First-principles data

formula & symmetry & system & method & remark & result \\
\hline
RbMo3Se3 & P63/m & start: HSE06 & GW (G0W0 from HSE06) & - & computed energy band gap 0.50 eV \\
LaFeGeSi (1 5 0) surface & Cmcm, no. 63 & - & r2SCAN & - & work function Φ 3.62 eV \\
TiCo$_{2}$Be & P4/mmm, no. 123 & - & r²SCAN+DMFT at 600 K with a fixed double counting, paramagnetic & - & DMFT bandgap E$_{g}$ in the PM phase 0.0 eV; m*/m$_{band}$ (DMFT) 1.39; Sommerfeld constant per formula unit calculated within DMFT 4.5 mJ/(mol K²); maximum root-mean-square z component of the instantaneous local moment in DMFT 1.58 μB; largest dynamically screened local magnetic moment along a single axis in the paramagnetic phase (DMFT) 0.11 μB \\
BaLa$_{5}$Ir$_{3}$ & P2$_{1}$/m, no. 11 & - & r2SCAN & the magnetic order is undecided & magnetic moment per atom 0.03 μB per atom \\
CsSnI3 & Pnma & - & r2SCAN & - & G 7 GPa; elastic modulus 19 GPa \\
CoSn$_{2}$Si$_{2}$ & P-3m1, no. 164 & - & r2SCAN & - & ρ$_{calc}$ 5.21 g/cc; E$_{hull}$ (compound itself excluded from the hull) 263 meV/atom; cohesive energy per atom 4.09 eV per atom; total density of states (TDOS) at E$_{F}$ 0.40 per eV per atom \\
LaMgTiN$_{3}$ & Imm2, no. 44 & - & r2SCAN & - & formation energy per atom -1.50 eV per atom \\
TmYMn2C2 & P-4m2 & - & r2SCAN & - & formation energy per atom -0.36 eV per atom \\
RuO3 & R-3c & - & r²SCAN+rVV10 & the magnetic order is undecided & magnetic moment per atom 0.00 μB per atom \\
Mo$_{2}$Se$_{5}$ & P1, no. 1 & - & r²SCAN+rVV10 & - & ρ$_{calc}$ 6.29 g/cc; E$_{hull}$ (compound itself excluded from the hull) 19 meV/atom; cohesive energy per atom 4.27 eV per atom \\
Li$_{5}$BO$_{4}$ (0 2 1) surface & Pmmn, no. 59 & - & r2SCAN & - & surface energy σ 0.69 J/m² \\
Mg3FeRu3Sb2TeO20 & Cmm2 & - & r²SCAN, by a search for non-collinear orders & - & M$_{tot}$ (noncollinear) 3.32 μB per formula unit \\
perovskite CaTcO$_{3}$ (1 0 1) surface & - & - & r2SCAN & may be polar & surface energy σ 1.51 J/m² \\
MgSe & P4222 & - & r2SCAN & - & average volume per atom 28.2 Å³/atom \\
VCuSi$_{2}$ & I-4m2, no. 119 & - & r2SCAN & - & average volume per atom 12.2 Å³/atom \\
Ni4Pd5Cu & P4/m & - & r2SCAN & - & largest site-resolved magnetic moment 0.95 μB; saturation magnetization 0.44 T; unsigned degree of spin polarisation at E$_{F}$ 74 %; magnetic energy difference ΔE = E$_{other}$ − E$_{FM}$ (lowest-energy other order) 29 meV per magnetic atom \\